Q: What does r2SCAN give for Sc4In2O (space group I4/mmm)?
A: The magnetic moment is 0.0 μ_B/atom.

Experiment gives TaN (hexagonal, P-62m) a density of 14.1 g/cm³ (directly measured, not X-ray density) and a cohesive energy of 7.8 eV per atom (atomization enthalpy at 298 K, thermochemical cycle).
Q: What does r2SCAN give for TaN (space group C2/m)?
A: The calculated density is 13.56 g/cm^3, the cohesive energy (E_coh) is 7.60 eV per atom and the density of states at the Fermi level is 0.229 per eV per atom.